Calculated properties

compound  space group  case  functional  remark  result  experiment
CrVO3  R3c  +3% shear strain between [1-100] and [11-20]  DFT-PBE  -  average distance from each atom to its closest neighbor 1.962 Å; shortest Cr–X distance (X in the first shell) 1.965 Å; longest Cr bond length in the first coordination shell 2.045 Å  -
S3Sb2  #166  +1% equibiaxial strain in (0001)  DFT (LDA)  doubtful: the gap is so narrow that the bands may be crossed or inverted  calculated VBM–CBM gap 0.07 eV  unstrained S3Sb2 (stibnite, Pnma): band gap = 1.72 eV
MnPtTe2  Pmma  -  DFT-PBE  -  DOS near EF (about ±0.2 eV) 0.703 states/eV per atom; spin polarization near EF -15.44 %; maximum local spin moment 3.016 μ_B  -
CCu3Se  #47  +0.5% axial strain in the [100] direction  DFT-PBE  -  DOS near EF (about ±0.2 eV) 0.777 states/eV per atom; energy difference ΔE with respect to the unstrained lattice 0.105 meV/atom; σ_uniaxial (tensile > 0) 0.411 GPa  -
GaGe2SbTe5  #156  +3% equibiaxial strain in (0001)  rev-vdW-DF2  -  εzz (z normal to the (0001) plane) -3.811 %  -
Ge2HfV  #166  -  PET-OMat-S (machine-learned potential)  -  lowest zone-centre optic mode frequency (negative when imaginary) 140.1 cm-1  -
LaNiO4Sc  #107  -  DFT-PBE  -  calculated VBM–CBM gap 0.00 eV  -
ordered In0.5Ga0.25Al0.25P  #156  -  HSE06@PBE  -  calculated VBM–CBM gap 1.36 eV  In0.5Ga0.25Al0.25P (alloy, F-43m): band gap = 2.25 eV (disordered alloy, at direct-indirect crossover composition)